Relaxed structures from a DFT study of EtOH adsorbed on amorphous Si3N4 with 4.3 F and 4.3 NH per nm²

They can include metastable forms and reference structures, such as a clean host or a free molecule. Learned potentials proposed many of the starting structures, and made any amorphous part.

A slab (C2F5H24N41OSi31), relaxed in r2SCAN+rVV10 with the first 39 atoms held:
104
Lattice="10.7284 0 0 0.5929 10.8538 0 0 0 30" pbc="T T F"
H 2.188 4.547 5
H 5.754 2.33 5.18
H 10.494 4.261 5.169
H 3.997 7.335 5.398
H 6.981 8.052 5.417
H 3.483 2.948 5.589
H 6.258 10.457 5.727
H 5.228 4.859 5.786
Si 1.007 4.577 5.898
H 1.956 8.568 6.009
H 10.335 1.802 6.179
N 3.734 6.919 6.282
Si 5.192 1.868 6.478
N 3.711 2.662 6.536
N 8.811 6.255 6.483
H 2.967 10.382 6.474
N 5.474 0.144 6.553
H 8.732 0.884 6.606
H 11.187 8.916 6.608
N 0.959 6.191 6.706
Si 7.428 7.49 6.714
N 8.138 0.096 6.828
Si 4.791 5.75 6.882
Si 2.231 7.385 6.867
N 10.335 8.554 7.019
N 1.193 3.546 7.276
Si 10.277 6.88 7.401
N 3.258 10.443 7.433
Si 10.619 2.415 7.501
N 6.178 6.616 7.522
Si 6.697 0.455 7.707
N 6.376 2.136 7.84
Si 2.889 3.427 7.774
Si 9.291 9.658 7.783
Si 8.696 4.95 7.914
N 7.897 8.588 7.904
N 9.094 3.269 7.985
N 3.942 4.813 8.137
N 2.371 7.853 8.543
Si 2.256 0.803 8.609
N 0.536 1.136 8.573
Si 3.465 9.268 8.649
Si 7.491 3.037 8.816
N 9.787 5.968 8.791
N 7.27 4.747 8.887
N 3.08 2.272 8.999
N 4.974 8.651 9.015
Si 6.627 8.93 9.016
Si 6.41 6.204 9.215
N 9.682 10.47 9.319
N 7.119 10.534 9.351
Si 3.918 5.093 9.827
N 3.396 10.577 9.803
Si 10.56 0.213 9.932
Si 1.97 7.097 10.116
N 6.991 7.622 10.112
N 5.004 6.286 10.232
N 2.297 5.352 10.284
N 7.769 2.449 10.419
Si 10.025 5.763 10.455
Si 8.449 10.293 10.504
Si 3.637 2.458 10.629
N 4.641 3.796 10.645
Si 4.719 7.949 10.636
N 11.108 7.057 10.745
N 10.488 4.119 10.824
N 1 9.686 10.754
N 3.049 8.012 11.129
N 4.716 1.252 11.207
Si 9.411 2.758 11.215
N 10.447 1.368 11.255
Si 1.422 4.261 11.341
Si 4.286 10.721 11.276
N 8.969 8.837 11.359
Si 6.431 1.717 11.456
N 8.698 6.019 11.517
Si 7.928 7.51 11.512
Si 10.655 8.562 11.463
N 2.189 2.726 11.562
H 4.969 4.089 11.559
N 5.163 9.278 11.727
N 7.261 0.285 11.867
H 6.114 9.507 11.998
Si 2.175 9.269 12.114
Si 1.236 1.421 12.199
N 2.283 0.04 12.322
H 8.603 5.382 12.297
F 6.314 2.705 12.7
F 8.954 3.05 12.717
H 7.693 0.136 12.767
F 1.382 4.948 12.784
F 7.049 7.582 12.845
N 0.768 8.712 12.963
H 4.217 8.761 13.223
O 3.318 8.661 13.63
F 0.761 1.812 13.662
H 0.836 7.977 13.654
H 4.776 10.845 14.471
H 2.45 10.093 14.834
C 3.266 9.373 14.901
H 5.404 9.342 15.189
C 4.577 10.056 15.198
H 3.022 8.623 15.655
H 4.538 10.511 16.188

A slab (C2F5H24N41OSi31), relaxed in r2SCAN+rVV10 with the first 39 atoms held:
104
Lattice="10.7284 0 0 0.5929 10.8538 0 0 0 30" pbc="T T F"
H 2.188 4.547 5
H 5.754 2.33 5.18
H 10.494 4.261 5.169
H 3.997 7.335 5.398
H 6.981 8.052 5.417
H 3.483 2.948 5.589
H 6.258 10.457 5.727
H 5.228 4.859 5.786
Si 1.007 4.577 5.898
H 1.956 8.568 6.009
H 10.335 1.802 6.179
N 3.734 6.919 6.282
Si 5.192 1.868 6.478
N 3.711 2.662 6.536
N 8.811 6.255 6.483
H 2.967 10.382 6.474
N 5.474 0.144 6.553
H 8.732 0.884 6.606
H 11.187 8.916 6.608
N 0.959 6.191 6.706
Si 7.428 7.49 6.714
N 8.138 0.096 6.828
Si 4.791 5.75 6.882
Si 2.231 7.385 6.867
N 10.335 8.554 7.019
N 1.193 3.546 7.276
Si 10.277 6.88 7.401
N 3.258 10.443 7.433
Si 10.619 2.415 7.501
N 6.178 6.616 7.522
Si 6.697 0.455 7.707
N 6.376 2.136 7.84
Si 2.889 3.427 7.774
Si 9.291 9.658 7.783
Si 8.696 4.95 7.914
N 7.897 8.588 7.904
N 9.094 3.269 7.985
N 3.942 4.813 8.137
N 2.371 7.853 8.543
Si 2.256 0.803 8.609
N 0.535 1.136 8.574
Si 3.465 9.269 8.65
Si 7.491 3.037 8.816
N 9.787 5.968 8.791
N 7.27 4.747 8.887
N 3.08 2.272 8.998
N 4.974 8.653 9.016
Si 6.627 8.93 9.016
Si 6.41 6.204 9.215
N 9.683 10.469 9.319
N 7.119 10.534 9.35
Si 3.918 5.092 9.827
N 3.395 10.578 9.804
Si 10.561 0.213 9.933
Si 1.97 7.096 10.116
N 6.99 7.622 10.113
N 5.003 6.286 10.232
N 2.297 5.351 10.284
N 7.77 2.448 10.418
Si 10.025 5.762 10.455
Si 8.45 10.292 10.504
Si 3.638 2.457 10.628
N 4.642 3.795 10.644
Si 4.718 7.949 10.636
N 11.108 7.056 10.743
N 10.489 4.119 10.824
N 0.999 9.687 10.757
N 3.049 8.013 11.127
N 4.716 1.251 11.205
Si 9.411 2.757 11.215
N 10.448 1.368 11.256
Si 1.423 4.26 11.341
Si 4.285 10.721 11.279
N 8.969 8.836 11.358
Si 6.431 1.716 11.455
N 8.699 6.019 11.517
Si 7.928 7.509 11.512
Si 10.655 8.56 11.462
N 2.19 2.724 11.561
H 4.97 4.088 11.558
N 5.163 9.277 11.731
N 7.261 0.285 11.866
H 6.116 9.509 11.991
Si 2.173 9.268 12.117
Si 1.237 1.421 12.201
N 2.283 0.039 12.323
H 8.601 5.379 12.294
F 6.315 2.705 12.698
F 8.954 3.051 12.716
H 7.692 0.135 12.767
F 1.383 4.947 12.783
F 7.05 7.58 12.846
N 0.768 8.703 12.963
H 4.217 8.735 13.208
H 0.839 7.956 13.641
O 3.319 8.641 13.623
F 0.761 1.818 13.662
H 3.627 10.366 14.741
C 3.309 9.333 14.901
H 2.265 9.345 15.213
H 5.226 8.574 15.522
C 4.193 8.599 15.876
H 3.853 7.574 16.019
H 4.181 9.109 16.841

A slab (C2F5H24N41OSi31), relaxed in r2SCAN+rVV10 with the first 39 atoms held:
104
Lattice="10.7284 0 0 0.5929 10.8538 0 0 0 30" pbc="T T F"
H 2.188 4.547 5
H 5.754 2.33 5.18
H 10.494 4.261 5.169
H 3.997 7.335 5.398
H 6.981 8.052 5.417
H 3.483 2.948 5.589
H 6.258 10.457 5.727
H 5.228 4.859 5.786
Si 1.007 4.577 5.898
H 1.956 8.568 6.009
H 10.335 1.802 6.179
N 3.734 6.919 6.282
Si 5.192 1.868 6.478
N 3.711 2.662 6.536
N 8.811 6.255 6.483
H 2.967 10.382 6.474
N 5.474 0.144 6.553
H 8.732 0.884 6.606
H 11.187 8.916 6.608
N 0.959 6.191 6.706
Si 7.428 7.49 6.714
N 8.138 0.096 6.828
Si 4.791 5.75 6.882
Si 2.231 7.385 6.867
N 10.335 8.554 7.019
N 1.193 3.546 7.276
Si 10.277 6.88 7.401
N 3.258 10.443 7.433
Si 10.619 2.415 7.501
N 6.178 6.616 7.522
Si 6.697 0.455 7.707
N 6.376 2.136 7.84
Si 2.889 3.427 7.774
Si 9.291 9.658 7.783
Si 8.696 4.95 7.914
N 7.897 8.588 7.904
N 9.094 3.269 7.985
N 3.942 4.813 8.137
N 2.371 7.853 8.543
Si 2.268 0.798 8.618
N 0.544 1.139 8.561
Si 3.484 9.262 8.636
Si 7.495 3.034 8.819
N 9.794 5.96 8.793
N 7.268 4.742 8.88
N 3.087 2.269 9.002
N 4.978 8.634 9.023
Si 6.636 8.919 9.036
Si 6.419 6.2 9.211
N 7.102 10.533 9.346
N 9.642 10.511 9.31
Si 3.928 5.091 9.827
N 3.427 10.563 9.811
Si 10.52 0.256 9.887
Si 1.965 7.064 10.105
N 7.045 7.584 10.077
N 5.008 6.289 10.24
N 2.301 5.333 10.28
N 7.788 2.466 10.426
Si 10.019 5.748 10.46
Si 8.422 10.318 10.519
Si 3.663 2.454 10.63
N 4.651 3.8 10.64
Si 4.697 7.942 10.639
N 0.96 9.681 10.618
N 11.109 7.044 10.746
N 10.497 4.108 10.835
N 3.028 7.994 11.145
N 4.75 1.267 11.218
Si 9.42 2.744 11.231
N 10.476 1.355 11.254
Si 1.432 4.242 11.345
N 8.97 8.842 11.348
Si 4.377 10.708 11.27
Si 10.641 8.557 11.415
Si 6.473 1.725 11.489
H 5.004 4.084 11.546
N 8.708 6.02 11.533
Si 7.924 7.511 11.507
N 2.21 2.708 11.565
N 5.26 9.274 11.614
Si 2.134 9.363 11.849
N 7.333 0.333 11.886
Si 1.271 1.399 12.2
H 8.63 5.403 12.33
N 2.922 10.844 12.312
H 5.675 9.174 12.531
F 6.324 2.755 12.696
F 8.984 3.021 12.74
H 7.737 0.077 12.797
F 1.407 4.934 12.783
F 7.037 7.566 12.833
N 0.854 8.783 12.881
H 0.988 8.031 13.547
F 0.799 1.777 13.664
H 10.215 9.967 13.893
O 9.365 10.341 14.184
H 7.409 1.693 14.815
H 9.774 1.031 15.152
C 8.973 0.311 15.34
C 7.677 1.025 15.635
H 6.868 0.307 15.784
H 9.86 10.534 16.188
H 7.773 1.626 16.541

A slab (C2F5H24N41OSi31), relaxed in r2SCAN+rVV10 with the first 39 atoms held:
104
Lattice="10.7284 0 0 0.5929 10.8538 0 0 0 30" pbc="T T F"
H 2.188 4.547 5
H 5.754 2.33 5.18
H 10.494 4.261 5.169
H 3.997 7.335 5.398
H 6.981 8.052 5.417
H 3.483 2.948 5.589
H 6.258 10.457 5.727
H 5.228 4.859 5.786
Si 1.007 4.577 5.898
H 1.956 8.568 6.009
H 10.335 1.802 6.179
N 3.734 6.919 6.282
Si 5.192 1.868 6.478
N 3.711 2.662 6.536
N 8.811 6.255 6.483
H 2.967 10.382 6.474
N 5.474 0.144 6.553
H 8.732 0.884 6.606
H 11.187 8.916 6.608
N 0.959 6.191 6.706
Si 7.428 7.49 6.714
N 8.138 0.096 6.828
Si 4.791 5.75 6.882
Si 2.231 7.385 6.867
N 10.335 8.554 7.019
N 1.193 3.546 7.276
Si 10.277 6.88 7.401
N 3.258 10.443 7.433
Si 10.619 2.415 7.501
N 6.178 6.616 7.522
Si 6.697 0.455 7.707
N 6.376 2.136 7.84
Si 2.889 3.427 7.774
Si 9.291 9.658 7.783
Si 8.696 4.95 7.914
N 7.897 8.588 7.904
N 9.094 3.269 7.985
N 3.942 4.813 8.137
N 2.371 7.853 8.543
Si 2.265 0.802 8.615
N 0.542 1.137 8.565
Si 3.478 9.267 8.642
Si 7.495 3.033 8.815
N 9.794 5.959 8.791
N 7.269 4.739 8.884
N 3.084 2.272 9.003
N 4.98 8.649 9.035
Si 6.641 8.916 9.039
Si 6.419 6.199 9.212
N 7.112 10.531 9.346
N 9.661 10.495 9.32
Si 3.921 5.1 9.827
N 3.417 10.573 9.808
Si 10.541 0.241 9.908
Si 1.949 7.079 10.107
N 7.062 7.576 10.067
N 5.006 6.297 10.237
N 2.293 5.344 10.284
N 7.784 2.445 10.417
Si 10.013 5.756 10.459
Si 8.433 10.328 10.517
Si 3.656 2.457 10.632
N 4.642 3.806 10.643
Si 4.678 7.949 10.637
N 11.09 7.061 10.74
N 0.977 9.685 10.678
N 10.49 4.112 10.826
N 3.019 7.988 11.145
N 4.743 1.266 11.218
Si 9.42 2.744 11.23
N 10.48 1.364 11.256
Si 1.422 4.244 11.338
Si 4.364 10.703 11.263
Si 10.632 8.571 11.448
N 8.948 8.862 11.383
Si 6.461 1.744 11.482
N 8.704 6.026 11.537
Si 7.914 7.514 11.509
N 2.206 2.714 11.57
H 4.99 4.094 11.55
N 5.269 9.27 11.625
N 7.388 0.391 11.891
Si 2.146 9.321 11.949
Si 1.268 1.399 12.204
H 8.627 5.402 12.328
N 2.924 10.85 12.325
H 5.303 9.086 12.625
F 6.303 2.776 12.687
F 8.974 3.051 12.729
F 1.383 4.935 12.783
F 7.038 7.554 12.847
H 7.928 10.726 12.754
N 0.825 8.752 12.912
H 3.535 6.223 13.195
H 0.913 8.021 13.603
F 0.802 1.774 13.672
H 5.093 6.57 13.978
O 3.543 8.735 14.012
C 4.031 6.396 14.15
H 3.255 9.523 14.486
H 3.918 5.497 14.757
C 3.404 7.573 14.855
H 2.343 7.386 15.058
H 3.9 7.768 15.811
